First-principles data

PBEsol+U run on CoSr₂BaSi₂O₈ [#164] finished: effective mass of electrons = 2.06 m₀
PBEsol run on AlAuS₂ [#166] finished: effective mass of electrons = 0.29 m₀
r2SCAN+D3(BJ) run on CuSe₂O₅ (copper diselenite) [#15] (remark: not the ground state) finished: avg. distance from Cu to its 4 NNs = 1.934 Å
HSE06 run on Hg₂Cd₃S₂Te₃ [#44] finished: computed bandgap energy = 0.61 eV